Computed values

formula & space group & case & method & remark & computed widest gap near the Fermi level [eV] \\
\hline
ZnBF5 & C2/c, monoclinic & Au-for-Zn substitution (AuZn), substitution level 1/4 & RS-DDH & doubtful & 6.683 \\